Simulation summary

r²SCAN+rVV10 gives the reaction OMe* → O* + CH3* (ligand's decomposition on a metal; following MeOH → OMe* + H) on pristine Co(0001) surface (surface cell area 0.84 nm²) a R(O-C) in the transition-state geometry, bond broken of 1.94 angstrom and a lower limit of the transition-state imaginary frequency of 648 cm⁻¹.